Calculations on intermetallic ZrBe2 [P6/mmm, No. 191] with DFT-r2SCAN yield a volume of 13.7 Å³/atom.